Simulation summary

reduced-density amorphous InGaZnO4 (ρ = 5.24 g cm⁻³), nearest metal to an H on metal at an O vacancy holding one H (charge -1; with two electrons trapped on metals); r2SCAN ΔSCF (remark: not checked against measurements; a learned potential made the glass; without the cell's charged background, about 0.2 eV higher per unit of positive charge; some sites may ionize in a larger cell; some sites include a lasting rearrangement of the glass; most sites are probably less stable than at charge +1); core-level Ga 2p binding-energy shift (relative to its element's mean in the defect-free film, mean over 15 sites where that is Ga) -0.02 eV; core-level Ga 2p binding-energy shift (relative to its element's mean in the defect-free film, lowest of 15 sites where that is Ga) -0.45 eV; core-level Ga 2p binding-energy shift (relative to its element's mean in the defect-free film, highest of 15 sites where that is Ga) 0.53 eV; core-level Ga 2p binding-energy shift (relative to its element's mean in the defect-free film, mean over the 12 sites where it's bonded to 3 O and 1 H) 0.02 eV; core-level Ga 2p binding-energy shift (relative to its element's mean in the defect-free film, mean over the 3 sites where it's bonded to 4 O and 1 H) -0.20 eV
monoclinic Ga2O3, pair made of fluorine on the oxygen site and a hydrogen interstitial defect, charge 0, on the O site with 3 Ga at 1.84 to 1.94 Å, atom: Ga with 1 H at 1.61 Å, 3 O at 1.86 to 1.89 Å and 1 F at 2.08 Å, 1.6 Å from the defect; r2SCAN ΔSCF (remark: such values missed their lab check, which had only other elements); core-level Ga 2p binding-energy shift (relative to the same site in the perfect crystal) -0.21 eV; core-level Ga 2p binding-energy shift (relative to the mean over Ga's sites in the perfect crystal) -0.16 eV; initial-state part of the Ga 2p shift (relative to the same site in the perfect crystal) -0.05 eV; final-state (screening) part of the Ga 2p shift (relative to the same site in the perfect crystal) -0.16 eV